DFT results

With HSE06 at r2SCAN's lattice, we obtain for the H–C complex (H_i–C_O) in bixbyite In2O3 (charge +1, C1 symmetry, local vibrational mode: the 2nd highest of 6, a bend or wag of H across its bond to C) a harmonic wavenumber of 1254 cm-1.